Simulation summary

Na2Tl3RuO6 [C2/m] | r2SCAN meta-GGA | minimum ruthenium–oxygen bond distance d_min 1.93 angstrom | minimum sodium–oxygen bond distance d_min 2.37 angstrom | minimum thallium–oxygen bond distance d_min 2.43 angstrom
Ir2SrGe2 [I4/mmm, No. 139] | r2SCAN meta-GGA | CIE 1976 lightness 69 | redness (a*) 3 | colour coordinate b* 1 | C* 3